Simulation summary

compound & system & method & remark & result \\
\hline
clean Mo(110) surface & band of the symmetric Mo-C stretch of CH bonded to two C and Mo (mixed with the symmetric Mo-C stretch of CH bonded to two C and two Mo; one mode per cell) at the reacting site after the step C5H5* → C5H4* + H* (earlier: Cp is adsorbed alone), simulation cell of 1.1 nm² & rev-vdW-DF2 & the product may have lower forms & mean length of the stretching bonds 2.323 Å \\
β-Si$_3$N$_4$(0001) with NH$_2$ and NH coverages of 6.0 and 6.0 nm⁻² & band of the N-H stretch of NH bonded to two Si (one mode per cell) at the reacting site after the step N-H* + Hf(OMe)4 → N-Hf(OMe)3* + MeOH, simulation cell of 1.5 nm² & rev-vdW-DF2 & the product may have lower forms & mean length of the stretching bonds 1.024 Å \\
amorphous InGaZnO4 with 6.9 OH per nm² & band of the Si-H stretch of SiH3 bonded to O (the highest in wavenumber of 3 such; one mode per cell) at the reacting site before the step O-SiH3* + H2O → O-SiH2(OH)* + H2 (earlier: SiH3(NiPr2) binds at O-H and loses NiPr2 as HNiPr2), 1.2 nm² cell & r²SCAN+rVV10 & one small patch, and a learned potential made the glass & mean length of the stretching bonds 1.480 Å; Cartesian force constant between the bond's two atoms (along the bond) 16.8 eV/Å² \\
OH-terminated amorphous SiO$_2$ (4.1 OH nm⁻²) & band of the Si-O stretch of OH bonded to Si (mixed with the motion of the slab's own bonds; Si-O stretch of O bonded to Mo and Si; the lower in wavenumber of 2 such; 5 modes per cell) at the reacting site after the step O-H* + O-MoCl4* → (O)2MoCl3* + HCl (earlier: MoCl5 binds at O-H and loses Cl as HCl), simulation cell of 1.5 nm² & rev-vdW-DF2 & one small patch, and a learned potential made the glass; another conformer than in r2SCAN+rVV10; the product may have lower forms & mean length of the stretching bonds 1.629 Å \\